{"compound": "La(H2PO2)3", "space_group": "P-1", "system": "(010) surface, ending in HO over H", "method": "DFT-r2SCAN", "outward relaxation of surface O atoms relative to the slab center [Å]": -0.28, "outward relaxation of surface H atoms relative to the slab center [Å]": -0.01}